cubic diamond (C), (001) biaxial strain, ε∥ = +2%, ε⊥ = 0 by GFN1-xTB (tight binding) -> lowest optical phonon at the zone centre (negative if imaginary) 1266 cm⁻¹
CrVS4 (space group P-6m2), +0.75% (0001) biaxial strain by PBE+D3(BJ) -> lattice constant a 3.097 Å, lattice constant c 11.65 Å, density 3.968 g/cm³, mean distance to the nearest neighbour 2.316 Å, shortest distance from V to its first shell of neighbours 2.333 Å, longest distance from V to its first shell of neighbours 2.333 Å
CdSeMoO6, sheet, +1.5% biaxial strain in its plane by WC -> ionization energy 8.28 eV
Na2MgCd (space group P63/mmc), +4.5% uniaxial strain along [1-100] by DFT-LDA -> volume 26.0 Å³/atom
BiIn3O6 (space group R3) by SevenNet-0+D3(BJ) (machine-learned potential) -> energy of formation -1.57 eV/atom
AlCu (space group Pmmn), +3.6% (010) biaxial strain by r2SCAN meta-GGA -> lowest optical phonon at the zone centre (negative if imaginary) 137.5 cm⁻¹
hcp Li (space group P63/mmc), +3.6% shear strain between [11-20] and [1-100] by DFT (PBEsol) -> density of states within about 0.2 eV of the Fermi level 0.487 states/eV per atom, mean Fermi velocity 7.634 10⁵ m/s
NaLiB2O4 (space group I-4), under 6 GPa by DFT (PBE) (remark: doubtful) -> hole mass (harmonic mean over directions) 2.551 m_e
SnSi3O8 (space group Pmm2) by HSE06 hybrid DFT -> theoretical smallest direct gap 5.004 eV
Fe4Co3Pt (space group Cmmm), ε_[010] = +2%, uniaxial by DFT (PBE) -> volume 12.2 Å³/atom
Sc2InAlN4 (space group Pmmm) by DFT (PBE) -> mean electron mass 0.27 m_e
Pb2ZrTiO6 (space group R3m), +1.6% biaxial strain in the (0001) plane by WC -> theoretical smallest direct gap 2.637 eV
MgP2TiS6, isolated sheet by DFT (PBE) (remark: not the ground state) -> net moment 0.19 μB/atom
AlCo (space group R-3m) by MACE-MPA-0 (machine-learned potential) -> volume 12.2 Å³/atom
VMo2S3Se3 (space group P3m1) by optB88-vdW -> energy of formation -0.91 eV/atom
CoSb2 (space group Pnnm) by PET-MAD-S 1.6 (machine-learned potential) -> volume 20.2 Å³/atom